DFT results

amorphous InGaZnO4 of low density (5.24 g/cm³), O atom (bonded to 2 In and 1 Ga at 1.81 to 2.12 Å), defect-free, quenched sample 8 by LAK on r²SCAN geometries (remark: such values missed their lab check; a learned potential made the glass) → electric quadrupole coupling constant C_Q of the O-17 nucleus 5.19 MHz